Calculated properties

1. an adlayer of atomic I on Si/Ti-terminated C54-TiSi2(131) (axes a < b < c), 1.11 nm² cell: r²SCAN+rVV10//rev-vdW-DF2 (remark: not checked against measurements) average formation energy per adsorbate at a coverage of 0.9 nm⁻², relative to gas-phase I2 -2.20 eV, average formation energy per adsorbate at a coverage of 1.8 nm⁻², relative to gas-phase I2 -2.18 eV, average formation energy per adsorbate at a coverage of 2.7 nm⁻², relative to gas-phase I2 -2.17 eV, average formation energy per adsorbate at a coverage of 3.6 nm⁻², relative to gas-phase I2 -2.11 eV, average formation energy per adsorbate at a coverage of 4.5 nm⁻², relative to gas-phase I2 -2.08 eV, average formation energy per adsorbate at a coverage of 5.4 nm⁻², relative to gas-phase I2 -2.06 eV